When the band of the bend of OH bonded to Hf (mixed with the bend of OH bonded to Hf and Si; Hf-O stretch of OH bonded to Hf; the lower in wavenumber of 2 such; one mode per cell) at the reacting site after the step Hf-O-H* + SiMe3(NMe2) → Hf-O-SiMe3* + HNMe2 (earlier: HfCl4 binds at O-H and loses Cl as HCl, then H2O replaces the grafted group's Cl with OH, releasing HCl (three times)) on (101) surface of α-cristobalite SiO2 with 4.9 Q³ silanols/nm² (lateral cell size 1.6 nm²) is calculated with DFT-PBEsol (remark: not checked against measurements; another conformer than in r2SCAN+rVV10; a dipole slope is far from the other methods'; the product may have lower forms; less sure, as it couples to atoms that were held), the infrared intensity I⊥ (per cell, field perpendicular to the surface plane) is 9.6 km/mol.